DFT results

r2SCAN+rVV10 run on glassy Ga–Sb–Se (5 at.% Ga, 57 at.% Sb and 38 at.% Se) (remark: a learned potential made the glass) finished: mass density = 5.57 g/cm3
r2SCAN+rVV10 run on glassy HfLaSiOx (Hf:La:Si = 77:18:5) (remark: a learned potential made the glass) finished: mass density = 8.60 g/cm3
r2SCAN+rVV10 run on glassy In0.63Ge0.24Zn0.13Ox (remark: a learned potential made the glass) finished: mass density = 6.233 g/cm3, modulus of elasticity = 102.768 GPa, mean cationic coordination number ⟨CN⟩ = 5.271, mean nearest-neighbour bond distance = 2.068 Å, per-atom formation energy = -1.766 eV/atom
r2SCAN+rVV10 run on glassy Nb0.53Ta0.39Ge0.08Ox (remark: a learned potential made the glass) finished: mass density = 5.414 g/cm3, modulus of elasticity = 71.672 GPa, mean cationic coordination number ⟨CN⟩ = 5.465, mean nearest-neighbour bond distance = 1.937 Å, per-atom formation energy = -2.823 eV/atom
a learned potential run on glassy Si0.59Al0.41Ox finished: mass density = 2.417 g/cm3, atomic density = 72.195 atoms/nm³, mean cationic coordination number = 4.100
r2SCAN+rVV10 run on glassy Al0.63Si0.27B0.1Ox (remark: a learned potential made the glass) finished: mass density = 2.810 g/cm3, modulus of elasticity = 113.009 GPa, mean cationic coordination number ⟨CN⟩ = 4.260, mean nearest-neighbour bond distance = 1.733 Å, per-atom formation energy = -3.034 eV/atom
r2SCAN+rVV10 run on glassy As–Se (17 at.% As and 83 at.% Se) (remark: a learned potential made the glass) finished: mass density = 4.292 g/cm3, modulus of elasticity = 12.550 GPa, average coordination number Z = 2.171, mean nearest-neighbour bond distance = 2.388 Å, per-atom formation energy = 0.041 eV/atom
r2SCAN+rVV10 run on glassy silicon aluminum calcium oxynitride (Si0.46Al0.35Ca0.19O0.958N0.451) (remark: a learned potential made the glass) finished: mass density = 2.827 g/cm3, modulus of elasticity = 115.650 GPa, mean cationic coordination number ⟨CN⟩ = 4.538, mean nearest-neighbour bond distance = 1.935 Å, per-atom formation energy = -2.483 eV/atom